First-principles data

TiTaC2 in R-3m, -0.5% biaxial strain in the (0001) plane by DFT (r2SCAN) => N(E) within ~0.2 eV of EF 0.278 states/eV per atom, mean Fermi velocity ⟨vF⟩ 7.311 10⁵ m/s
HfAlC2 in R-3m, +2% biaxial strain in the (0001) plane by optB88-vdW => N(E) within ~0.2 eV of EF 0.517 states/eV per atom, mean Fermi velocity ⟨vF⟩ 4.545 10⁵ m/s